Q: What does DD-RSH-CAM give for a Nb atom occupying a Hf lattice site in Ruddlesden-Popper Sr2HfO4 (remark: The perfect crystal gains by a distortion that a defect or a carrier set off in another calculation, so it is probably unstable at 0 K, and these numbers are for the undistorted form)?
A: The charge-state transition level (+/0) referenced to the VBM is 4.57 eV, the charge-state transition level (+/0) under the CBM is 2.14 eV, the charge-state transition level (0/-) referenced to the VBM is 5.48 eV, the charge-state transition level (0/-) under the CBM is 1.23 eV, the charge-state transition level (-/2-) referenced to the VBM is 6.09 eV and the charge-state transition level (-/2-) under the CBM is 0.62 eV.

Q: What does r2SCAN with HSE06 band edges give for Ho on Y's site in Y3CuSiS7 [P63] (remark: 4f levels left out)?
A: The charge-state transition level (+/0) referenced to the VBM is 0.12 eV and the charge-state transition level (+/0) under the CBM is 2.63 eV.

Q: What does DFT-HSE06 give for Mn on Mo's site in scheelite-type CaMoO4 [I41/a] (remark: further charges may be stable)?
A: The charge-state transition level (+/0) referenced to the VBM is 1.19 eV, the charge-state transition level (+/0) under the CBM is 3.87 eV, the charge-state transition level (0/-) referenced to the VBM is 2.18 eV and the charge-state transition level (0/-) under the CBM is 2.89 eV.

Q: What does r2SCAN with HSE06 band edges give for a Pm atom occupying an Ag lattice site in trigonal AgZnAlF6 [P-31c, no. 163] (remark: further charges may be stable; 4f levels left out)?
A: The charge-state transition level (2+/+) referenced to the VBM is 3.87 eV and the charge-state transition level (2+/+) under the CBM is 0.78 eV.